Relaxed structures from a DFT study of these cases:
- bulk wurtzite Al0.67Sc0.33N; ordered alloy with zigzag chains of the rarer cation, stress-free
- bulk fcc Pt; stress-free
- a shorted capacitor of wurtzite Al0.67Sc0.33N (0001) between Pt(111) electrodes; 8 cation planes thick, ordered alloy with zigzag chains of the rarer cation, fcc Pt strained to fit the film, abrupt single-domain model

They can include metastable forms, forms that only their symmetry keeps from distorting, and reference structures, such as a clean host or a free molecule. Many lattices were held, and may come from another functional. Learned potentials proposed many of the starting structures, and made any amorphous part.

A periodic stack of film and electrode (14 Al, 24 N, 20 Pt and 10 Sc atoms), relaxed in r2SCAN+rVV10 with its third lattice vector free:
68
Lattice="5.6364 0 0 -2.8182 4.9051 0 -0.4739 1.6127 31.8332" pbc="T T T"
N 2.901 1.791 1.837
N 0.083 3.146 1.839
N 2.679 4.921 1.933
Al 4.691 1.682 2.426
Al 1.873 3.255 2.426
Sc -0.89 4.922 2.376
N 4.617 1.788 4.307
N 1.799 3.152 4.308
N -0.8 4.923 4.507
Al 2.835 1.702 4.925
Al 0.017 3.239 4.925
Sc 2.753 4.923 4.881
N 2.912 1.798 6.803
N 0.094 3.14 6.803
N 2.681 4.922 7.007
Al 4.689 1.7 7.428
Al 1.871 3.237 7.428
Sc -0.864 4.921 7.359
N 4.613 1.798 9.298
N 1.795 3.139 9.298
N -0.79 4.92 9.506
Al 2.839 1.705 9.925
Al 0.022 3.23 9.925
Sc 2.748 4.921 9.855
N 2.923 1.813 11.793
N 0.105 3.124 11.794
N 2.669 4.921 12.002
Sc -0.854 4.921 12.297
Al 4.689 1.705 12.434
Al 1.871 3.232 12.436
N 4.615 1.814 14.315
N 1.797 3.126 14.318
N -0.762 4.923 14.393
Sc 2.795 4.923 14.776
Al 2.833 1.67 14.918
Al 0.013 3.27 14.918
N 2.856 1.682 16.804
N 0.032 3.258 16.804
N 2.796 4.923 16.857
Sc -0.916 4.925 17.473
Sc 4.717 1.666 17.631
Sc 1.895 3.273 17.622
Pt 0.869 2.397 20.111
Pt 3.679 2.462 20.122
Pt -0.505 4.882 20.144
Pt 2.279 4.88 20.122
Pt -0.544 1.613 22.418
Pt 2.281 1.612 22.415
Pt -1.929 4.072 22.418
Pt 0.892 4.058 22.415
Pt 2.308 3.249 24.642
Pt -0.513 3.264 24.649
Pt 0.894 5.698 24.648
Pt -1.919 5.713 24.652
Pt 3.672 2.423 26.848
Pt 2.367 4.85 26.848
Pt 0.93 2.5 26.865
Pt -0.494 4.906 26.914
Pt -0.504 1.617 28.887
Pt -1.819 3.94 29.189
Pt 0.999 4.202 29.195
Pt 2.149 1.605 29.272
N -1.536 3.48 31.205
N 1.282 4.682 31.205
N 1.643 1.628 31.366
Sc 5.122 1.629 31.563
Al 2.356 3.295 31.796
Al -0.461 4.866 31.799

A periodic stack of film and electrode (14 Al, 24 N, 20 Pt and 10 Sc atoms), relaxed in r2SCAN+rVV10 with its third lattice vector free:
68
Lattice="5.6364 0 0 -2.8182 4.9051 0 -0.1495 2.6455 31.6235" pbc="T T T"
N -1.358 4.804 0.011
N 2.753 1.837 1.681
N -0.009 3.01 1.662
N 2.4 4.859 2.127
Sc -1.059 4.859 2.154
Al 4.491 1.676 2.382
Al 1.668 3.149 2.453
N 4.396 1.796 4.248
N 1.577 3.061 4.298
N -0.974 4.877 4.406
Sc 2.567 4.885 4.673
Al 2.631 1.633 4.868
Al -0.199 3.212 4.871
N 2.7 1.741 6.743
N -0.126 3.1 6.746
N 2.469 4.876 6.886
Sc -1.095 4.875 7.242
Al 4.482 1.64 7.32
Al 1.664 3.203 7.309
N 4.409 1.743 9.205
N 1.59 3.097 9.198
N -1.005 4.874 9.423
Sc 2.541 4.872 9.728
Al 2.63 1.656 9.797
Al -0.187 3.187 9.797
N 2.714 1.76 11.68
N -0.103 3.084 11.68
N 2.471 4.874 11.904
Sc -1.062 4.874 12.164
Al 4.485 1.657 12.288
Al 1.667 3.186 12.292
N 4.409 1.759 14.169
N 1.592 3.086 14.175
N -0.982 4.874 14.33
Sc 2.568 4.878 14.633
Al 2.632 1.64 14.764
Al -0.189 3.202 14.762
N -0.118 3.096 16.649
N 2.699 1.739 16.651
N 2.457 4.878 16.8
Al 1.671 3.204 17.234
Sc -1.09 4.866 17.249
Al 4.48 1.642 17.261
Pt 4.169 2.609 19.625
Pt 2.756 5.089 19.606
Pt 1.367 2.633 19.672
Pt -0.033 5.08 19.724
Pt -1.48 4.251 21.918
Pt 2.745 6.68 21.943
Pt 1.361 4.235 21.977
Pt -0.058 6.706 21.974
Pt -0.049 3.41 24.16
Pt 2.757 3.413 24.19
Pt -1.48 5.895 24.19
Pt 1.347 5.863 24.189
Pt 4.196 2.609 26.362
Pt 2.777 5.043 26.383
Pt -0.075 5.054 26.367
Pt 1.35 2.595 26.529
Pt 1.321 4.225 28.637
Pt 4.185 4.204 28.692
Pt -0.048 6.737 28.656
Pt 2.827 6.671 28.728
N 1.364 5.882 30.007
N 4.189 4.06 30.746
Sc 2.252 4.231 31.24
Sc -0.518 5.782 31.214
Sc 2.186 7.347 31.602
